Computed values

- structural model 3 of SiO2 on (001)-oriented Si, Si atom (bonded to 1 O at 1.64 Å and 3 Si at 2.33 to 2.35 Å; 2.9 Å from the defect's centre; 2.4 Å into the Si from the interface) at a regular Si-Si bond with added F (charge 0; spin moment 1 μB; 0.5 Å into the Si from the interface) in a stack: PBEsol ΔSCF on HSE06 geometries (remark: atoms' shifts narrowly missed their lab check; one small model of the interface; the mean of any spin-split line; the passivant doesn't stay bonded at the defect; the named bond stays whole, and another breaks; the frozen core made Si's shifts 12% too large in test molecules) change in the same atom's Si 2p binding energy on introducing the defect 0.04 eV